DFT results

According to r2SCAN+rVV10, 1L-Bi2Se3 on polar 1L α-In2Se3 (1×1 Bi2Se3 on the octahedral side of a 1×1 polar layer, the latter strained to match with its dipole pointing away from the interface) (remark: not checked against measurements) has a binding energy per area between adjacent layers of 17.50 meV Å⁻², a spacing of the atomic planes bounding the van der Waals gap of 2.880 Å and a transferred electron density Δn from the polar layer to Bi2Se3 of -1.97 ×10¹² cm⁻².

At the PBEsol + transition-state theory with r2SCAN vibrations level, Si_Ni–V_Ni defect complex in orthorhombic nickel monosilicide (Pnma) (remark: the same calculation in r2SCAN missed its lab check on diffusion in compounds; a lower path may exist) shows a log10 Dd ∥ a (defect diffusivity in cm²/s, T = 300 °C) of -20.8.

According to HSE06-D3(BJ)//r2SCAN+rVV10, the reaction Hf* + 4 F* + CF3COOH(g) → Hf vacancy + HfF3(CF3COO)(g) + HF(g) at a top Hf atom (originally bonded to 6 F) on (100)-oriented HfF4 surface (surface area of 1.52 nm² per cell) (remark: r2SCAN+rVV10 missed its lab check on which materials etch) has an overall ΔE per removed atom of 3.48 eV.

According to HISS, O vacancy in the vicinity of the a-InGaZnO4/a-HfO2 interface (1.5 Å into the amorphous HfO2 from interface 2, total charge 0, reaction: the O vacancy + H2 → 2 H on its cations) (remark: one path at one site in one model; not checked against measurements) has an ETS relative to neutral site + H2(g) of 1.33 eV and an EFS relative to neutral site + H2(g) of 0.05 eV.